adsorbate-free Al(111), surface Al atom (bonded to 9 Al, and to C of the adsorbate; 0.2 Å above the adsorbate-free surface's top heavy atom; one of 2 alike) beside intact adsorbed CF2, adsorbate coverage of 0.91 per nm² | r²SCAN+rVV10 (remark: at best metastable, as a reacted form is lower) | shortest Al–Al bond length: 2.79 Å | maximum Al–Al bond length: 2.98 Å | distance from surface Al to the bonded C atom of the adsorbate: 2.10 Å